compound & space group & case & method & result \\
\hline
ScNbPS2 & R3m, No. 160 & 2D slab, 1 layer & PBE+D3(BJ) & energy of formation -1.21 eV/atom \\
Pb2ZrTiO6 & Amm2 & - & GGA-PBEsol & lattice constant a 4.021 Å; lattice constant b 8.008 Å; lattice constant c 8.367 Å \\
YAl2Ge2 & P-3m1 & Si substituting for Ge, 1 in 12 & PET-MAD-S 1.6 (machine-learned potential) & substitution energy 0.20 eV \\
TiMoW2Ge8 & Pm, No. 6 & - & GGA-PBEsol & mean distance from Mo to its 9 nearest neighbours 2.668 Å; mean distance from W to its 9 nearest neighbours 2.674 Å \\